Simulation summary

Task: estimate the r2SCAN result for Fe on Be's site in wurtzite BeO (P63mc).
Answer: distance from the Fe atom to its nearest neighbour, O (charge +2) 1.81 Å, displacement of the Fe atom from the lattice site (charge +2) 0.28 Å, distance from the Fe atom to its nearest neighbour, O (charge 0) 1.89 Å, displacement of the Fe atom from the lattice site (charge 0) 0.05 Å, distance from the Fe atom to its nearest neighbour, O (charge -1) 1.97 Å and displacement of the Fe atom from the lattice site (charge -1) 0.02 Å